{"compound": "monoclinic BaSrScTaO6", "space_group": "Cm", "method": "PBEsol", "electron band mass [m₀]": 0.64}